Simulation summary

Formula & Space group & System & Functional & DOS within ~0.4 eV of E$_{F}$ [states/eV per atom] \\
\hline
titanium monosulfide & P-6m2 & point defect $\mathrm{N_{S}}$, 1 in every 18 substituted & DFT (LDA) & 0.464 \\